First-principles data

With r2SCAN, we obtain for the (110) surface of BaPbTi2O6 in I4mm (remark: from the mean of two faces 2.3 eV apart; a learned potential puts a cut that couldn't be used 0.21 J/m² lower) a VBM depth below vacuum (semi-local functional) of 5.05 eV and a χ (semilocal DFT) of 2.70 eV.
With r2SCAN+rVV10, we obtain for a (112̄0) slab of Zn₂InSbO₆ in #146 (against: water) a VBM depth below vacuum (semi-local functional) of 7.58 eV and a χ (semilocal DFT) of 5.63 eV.